Calculated properties

Crystal; Case; Method; Number of hydrogen bonds accepted from the outer waters
aqueous [Zr(C6H8N3O2)(OH)3(H2O)]; "capped octahedral, singlet, ligand bound by 1 amine N, 1 carboxyl O and 1 ring N, protonated at ring N; ligand, in any protonation state: L-histidinate"; B3LYP-D4/C-PCM with 12 explicit outer waters; 6